DFT results

Hafnium replacing yttrium (Hf_{Y}) (14-fold site) in Y4RuPt3 (space group P4/mmm) (1 in 16) was studied in r2SCAN meta-GGA, where its substitution energy equals -0.1 eV. A sheet of Mo2S3Te (space group C2/m) (1 layer) was studied in r²SCAN+D3(BJ)-ATM (remark: doubtful), where its electron affinity equals 3.7 eV. Within MACE-MPA-0 (machine-learned potential), VWGeSi3 (space group Amm2) is found to have a bulk modulus of 198 GPa. Iodine replacing tellurium (I_{Te}) (site 2 of 4) in ordered Hf0.5Ti0.5Te2 (space group P-3m1) (1 in 24) was studied in HSE06+D3(BJ) (remark: doubtful: it includes the strain energy of another functional's geometry), where its substitution energy equals -0.2 eV.